Calculated properties

| compound | system | theory | remark | result |
|---|---|---|---|---|
| amorphous HfO2 with 6.7 OH per nm² | reaction O-H* + HfCp(OMe)3 → O-Hf(C5H5)(OMe)2* + MeOH (HfCp(OMe)3 = (cyclopentadienyl)trimethoxohafnium) at a full inhibitor layer of bis(dimethylamino)dimethylsilane (bound by SiMe2(NMe2)2 + H* → SiC4H12N* + C2H7N; 1.7 per nm²), 1.19 nm² cell, gas at 10 Pa | transition-state theory on optB88-vdW//r2SCAN+rVV10 | not checked against measurements; from a constrained structure, not a true saddle; includes a rearrangement of the surface; one patch of a glass that a learned potential made; the top may be a constrained point on the way into the layer; with estimated vibrations | common logarithm of the forward reaction rate coefficient (per second, from the adsorbed state) at 250 °C 0.2 |
| amorphous SiO2 with 4.1 OH per nm² | reaction O-H* + Ru(EtCp)2 → O-Ru(EtCp)* + EtCpH (Ru(EtCp)2 = bis(ethylcyclopentadienyl)ruthenium) at a full inhibitor layer of benzoic acid (bound by PhCOOH + OH* → C7H5O2* + H2O; 3.4 per nm²), 1.45 nm² cell, gas at 10 Pa | transition-state theory on HSE06-D3(BJ)//r2SCAN+rVV10 | not checked against measurements; from a constrained structure, not a true saddle; one patch of a glass that a learned potential made; the slab has a lower form; with estimated vibrations | common logarithm of the forward reaction rate coefficient (per second, from the adsorbed state) at 250 °C -60.6 |
| bare tungsten(110) | reaction [C4H9S]* + WOCl4 → Cl* + [C4H9S]WOCl3 at a full inhibitor layer of butanethiol (bound by BuSH → C4H9S* + ½ H2; 6.1 per nm²), less one molecule per cell,, in-plane cell area 1.48 nm², pressure of the gas 10 Pa | transition-state theory on rev-vdW-DF2//r2SCAN+rVV10 | not checked against measurements; from a constrained structure, not a true saddle; the adsorbed precursor is ionized, so this holds only at about one per cell; the reference layer relaxed to a lower form; the top may be a constrained point on the way into the layer; with estimated vibrations | common logarithm of the forward reaction rate coefficient (per second, from the adsorbed state) at 400 °C 5.3 |